First-principles data

formula  space group  system  functional  result
tungsten disulphide  P63/mmc, #194  migration of the chromium interstitial, bulk 2H, singly positive, unpaired electrons: 5  r²SCAN  E_m in the (0 0 1) plane 0.67 eV
CdSb-type zinc monoantimonide  -  interstitial hydrogen, in the growth limit that most favours this defect  r2SCAN with HSE06 band edges  E_form (E_F at midgap) 1.58 eV